Simulation summary

At the HISS level, zinc replacing mercury (next to 4 Te) in Cd2HgSeTe2 (P3m1, No. 156) (25% Zn substitution) shows a calculated widest gap near the Fermi level of 0.651 eV and a calculated gap between filled and empty levels of 0.651 eV.
According to GW (G0W0 from r2SCAN), ordered Hg0.5Zn0.5S (R3m, No. 160) has a calculated widest gap near the Fermi level of 0.970 eV and a calculated gap between filled and empty levels of 0.970 eV.